First-principles data

[DFT (r2SCAN)] monoclinic Zr4TiBi [C2/c]: spectral width of the hyperbolic regime = 0.00 eV, average interband ε₂ between 800 and 2500 nm = 46
[DFT (r2SCAN)] tetragonal V3Mo2Fe [P4/mmm]: spectral width of the hyperbolic regime = 0.00 eV, average interband ε₂ between 800 and 2500 nm = 66
[DFT (r2SCAN)] rhombohedral BaCuF6 [R-3m]: spectral width of the hyperbolic regime = 0.52 eV, average interband ε₂ between 800 and 2500 nm = 0.80
[DFT (r2SCAN)] orthorhombic LaAgGa [Imm2]: spectral width of the hyperbolic regime = 0.00 eV, average interband ε₂ between 800 and 2500 nm = 34
[DFT (r2SCAN)] tetragonal Ca2InGe2 [P4/mbm]: spectral width of the hyperbolic regime = 0.16 eV, average interband ε₂ between 800 and 2500 nm = 26
[DFT (r2SCAN)] trigonal La3ZnAl2 [P-3m1]: spectral width of the hyperbolic regime = 0.00 eV, average interband ε₂ between 800 and 2500 nm = 32
[DFT (r2SCAN)] rhombohedral Mg2Au4ZnGe [R-3m]: spectral width of the hyperbolic regime = 0.00 eV, average interband ε₂ between 800 and 2500 nm = 51
[DFT (r2SCAN)] LaNiIr [P-6m2]: spectral width of the hyperbolic regime = 0.00 eV, average interband ε₂ between 800 and 2500 nm = 32
[DFT (r2SCAN)] tetragonal La2RuInC [P4/mmm]: spectral width of the hyperbolic regime = 0.00 eV, average interband ε₂ between 800 and 2500 nm = 31
[DFT (r2SCAN)] orthorhombic ordered CaIn1.5Ga0.5 [Pmm2]: spectral width of the hyperbolic regime = 0.00 eV, average interband ε₂ between 800 and 2500 nm = 13
[r2SCAN+rVV10] Y8PTe3Se3 [R-3m]: spectral width of the hyperbolic regime = 0.00 eV, average interband ε₂ between 800 and 2500 nm = 28
[DFT (r2SCAN)] monoclinic Mg8Rh2In [C2/m]: spectral width of the hyperbolic regime = 0.00 eV, average interband ε₂ between 800 and 2500 nm = 48
[DFT (r2SCAN)] Sc4MgAg [P4/mmm]: spectral width of the hyperbolic regime = 0.00 eV, average interband ε₂ between 800 and 2500 nm = 30
[DFT (r2SCAN)] tetragonal Au5Zn4Bi [P4/mmm]: spectral width of the hyperbolic regime = 0.00 eV, average interband ε₂ between 800 and 2500 nm = 65
[DFT (r2SCAN)] rhombohedral MgZn6Ga12 [R-3]: spectral width of the hyperbolic regime = 0.00 eV, average interband ε₂ between 800 and 2500 nm = 109
[DFT (r2SCAN)] tetragonal ScPd2In4 [P4/mmm]: spectral width of the hyperbolic regime = 0.00 eV, average interband ε₂ between 800 and 2500 nm = 31